RhCu5 (space group Cmmm, no. 65) by r2SCAN+SOC => E_form 0.01 eV atom⁻¹
PtGe4 (space group P3121) by OFR2 (remark: doubtful: the average over energy may be far from the value at the Fermi level itself, and can even change the other way) => density of states N(E) averaged over approximately E_F ± 0.4 eV 0.259 states/eV per atom
ordered Sn0.25Si0.75O2 (space group Immm, no. 71), [100] axis strained by -2.25%, remaining dimensions unchanged by rigid-ion Morse (force field) => strain-induced change in total energy 8.537 meV atom⁻¹, uniaxial stress (+ tensile, − compressive) -13.60 GPa
La2MnPt3As4 (space group P-4m2, no. 115), treated as non-magnetic by r2SCAN => lattice parameter a 4.349 angstrom, length of lattice vector c 10.11 angstrom, crystallographic density D_x 10.58 g/cm³, average nearest-neighbour interatomic distance 2.673 angstrom
Cd5CuO6 (space group P31m, no. 157) by optB88-vdW+U => density of states N(E) averaged over approximately E_F ± 0.4 eV 0.101 states/eV per atom, near-E_F spin polarization -20.16 %, max. atomic spin moment m_s 0.744 Bohr magnetons
ScRh4Al3 (space group R-3m, no. 166), cell parameters taken from ScRh4Ga3 by r2SCAN => bulk modulus K 185 GPa
Pt3AgIn2 (space group P4/mmm, no. 123) by PBEsol => density of states N(E) averaged over approximately E_F ± 0.2 eV 0.393 states/eV per atom, G_VRH 35.95 GPa, isotropic Young's modulus in the Voigt–Reuss–Hill (VRH) scheme 100.9 GPa, C11 193.8 GPa, C12 157.7 GPa, C13 162.2 GPa
InB7N8 (space group Imm2) by r2SCAN+D3(BJ) => density of states N(E) averaged over approximately E_F ± 0.4 eV 0.039 states/eV per atom
CsRbLi2GeO4 (space group P-1) by PBEsol => electron band mass 0.41 m₀
CsRbMgPb (space group Ama2, no. 40), cell parameters taken from CsKMgPb by r2SCAN => computed energy gap 0.31 eV
Cu3Au-type Ni3In, applied [110]–[001] shear of +3.6% by PBEsol => magnetization M 0.17 μB per atom
ScGaWO6 (space group P-31c, no. 163) by PBEsol (remark: without LO-TO splitting) => highest phonon wavenumber at q = 0 (without LO–TO splitting) 801 1/cm